1. HfNiP (P6₃/mmc, hexagonal): r2SCAN meta-GGA real part of the dielectric constant at a wavelength of 633 nm 6.3, imaginary part of the dielectric constant at a wavelength of 633 nm 13